formula & case & functional & remark & lowest segregation energy, referenced to a substitutional site in bulk Ru (negative values favour segregation) [eV] \\
\hline
Cr at the (11-22)[1-100] symmetric tilt grain boundary of hcp Ru & areal solute density 1/0.95 nm⁻² & RPBE & the same calculation in r2SCAN missed its lab check & 0.02 \\